According to DFT-PBEsol, RaCaScBiO6 (space group F-43m) (remark: without LO-TO splitting) has a highest phonon wavenumber at q = 0 (without LO–TO splitting) of 731 cm-1.